Computed values

gaseous SiCl(OH)2, name: chlorodihydroxosilicon / ωB97M-V without VV10//ωB97X-D3(BJ) (remark: not checked against measurements) / mean static electronic polarizability 7.72 Å³
gaseous Ir(allyl)(CO), name: (allyl)(carbonyl)iridium / ωB97M-V without VV10//ωB97X-D3(BJ) (remark: not checked against measurements) / mean static electronic polarizability 13.4 Å³
gaseous ZnEt(NHtBu), name: (tert-butylamido)(ethyl)zinc / ωB97M-V without VV10//ωB97X-D3(BJ) (remark: not checked against measurements) / mean static electronic polarizability 16.5 Å³
gaseous MoO2Et, name: ethyldioxomolybdenum / ωB97M-V without VV10//ωB97X-D3(BJ) (remark: not checked against measurements) / mean static electronic polarizability 10.3 Å³
gaseous Nb(NtBu)H2, name: (tert-butylimido)dihydridoniobium / ωB97M-V without VV10//ωB97X-D3(BJ) (remark: not checked against measurements) / mean static electronic polarizability 17.2 Å³
gaseous SnH2Et2, name: diethyldihydridotin / ωB97M-V without VV10//ωB97X-D3(BJ) (remark: not checked against measurements) / mean static electronic polarizability 13.8 Å³
gaseous Al(CH2Ph)Cl2, name: (benzyl)dichloroaluminium / ωB97M-V without VV10//ωB97X-D3(BJ) (remark: not checked against measurements) / mean static electronic polarizability 19.7 Å³
gaseous GaClBr2, name: dibromochlorogallium / ωB97M-V without VV10//ωB97X-D3(BJ) (remark: not checked against measurements) / mean static electronic polarizability 12.6 Å³
gaseous LaO, name: lanthanum monoxide / ωB97M-V without VV10//ωB97X-D3(BJ) (remark: not checked against measurements) / mean static electronic polarizability 28.7 Å³
gaseous HfF3Cl, name: chlorotrifluorohafnium / ωB97M-V without VV10//ωB97X-D3(BJ) (remark: not checked against measurements) / mean static electronic polarizability 7.26 Å³
gaseous VMe, name: methylvanadium / ωB97M-V without VV10//ωB97X-D3(BJ) (remark: not checked against measurements) / mean static electronic polarizability 13.2 Å³
gaseous GeF(OH), name: fluoro(hydroxo)germanium / ωB97M-V without VV10//ωB97X-D3(BJ) (remark: not checked against measurements) / mean static electronic polarizability 5.14 Å³